Task: estimate the ωB97M-V/SMD//B3LYP-D4 result for the first transition state in the aqueous cleavage of the Zr-N bond of ZrF3-NHZr(OH)3 (a cluster model of the oxidised surface of a nitride of Zr) by HCl (3 further explicit waters, etchant at 1 mol/L, its parts already together, a path on which the metal first binds the new group; at this point: Zr-Cl forms).
Answer: Zr-Cl Wiberg bond order (forming bond) 0.13